| formula | case | theory | remark | result |
|---|---|---|---|---|
| bare copper(111) | reaction Hf(NMe2)4 → C8H23HfN4* + H* (by C-H scission; Hf(NMe2)4 = tetrakis(dimethylamido)hafnium) at a full inhibitor layer of butanethiol (bound by BuSH → C4H9S* + ½ H2; 6.1 per nm²), less one molecule per cell,, 1.48 nm² surface unit cell, gas-phase pressure of 10 Pa | transition-state theory on rev-vdW-DF2//r2SCAN+rVV10 | not checked against measurements; a higher saddle may lie on the way; with estimated vibrations | Arrhenius parameter Ea for the rate constant from the adsorbed state at 250 °C 3.02 eV; log10(k/s⁻¹) from the adsorbed state at 250 °C -19.2; log10 of the reactive sticking probability at 250 °C -33.7 |
| clean TiN(100) | reaction Mo(NtBu)2(NMe2)2 → Mo(NtBu)2(NMe2)* + NMe2* (Mo(NtBu)2(NMe2)2 = bis(tert-butylimido)bis(dimethylamido)molybdenum) at a full inhibitor layer of bis(dimethylamino)dimethylsilane (bound by SiMe2(NMe2)2 → SiC4H12N* + C2H6N*; 1.1 per nm²), 1.78 nm² surface unit cell, gas-phase pressure of 10 Pa | transition-state theory on r2SCAN+rVV10 | not checked against measurements; with estimated vibrations | Arrhenius parameter Ea for the rate constant from the adsorbed state at 250 °C 1.38 eV; log10 of the attempt frequency for reaction from the adsorbed state in s⁻¹ at 250 °C 8.6; log10(k/s⁻¹) from the adsorbed state at 250 °C -4.7; log10 of the one-way (forward) rate per site in s⁻¹ at 250 °C, with no reverse reaction -12.8 |